DFT results

AgBr6Nb in #148 by HSE06 => calculated electronic band gap 1.84 eV
AcF6H3 in #160 by r2SCAN => electric field gradient (EFG) V_zz at actinium nuclei -19.6 ×10²¹ V/m², η of the EFG at Ac 0.00, electric field gradient (EFG) V_zz at hydrogen nuclei 1.53 ×10²¹ V/m², η of the EFG at H 0.05, size of the H NMR quadrupolar coupling C_Q 0.106 MHz, H NQR frequency ν_NQR (highest line) 0.081 MHz
ordered BaIn1.5Ga2Al0.5 in #115 by r2SCAN => colour parameter L* 82, redness (a*) 0.00, colour coordinate b* -3, metric chroma C*_ab 3
Ag2BrHgI3 in #8 by r²SCAN+rVV10 => 4d orbital population per Ag atom (occupied states) 9.9, centre of gravity of the occupied Ag 4d states with respect to the top of the valence band -2.68 eV, 5d orbital population per Hg atom (occupied states) 10, centre of gravity of the occupied Hg 5d states with respect to the top of the valence band -6.48 eV, 5p orbital population per I atom (occupied states) 5.4, centre of gravity of the occupied I 5p states with respect to the top of the valence band -2.11 eV